DFT results

## Cu2InS3 (33-1) surface (Cc)
r2SCAN+rVV10 results
specific surface energy: 0.71 J/m²

## Al2O2Sc5 (121) surface (Imma)
DFT (r2SCAN) results
specific surface energy: 1.25 J/m²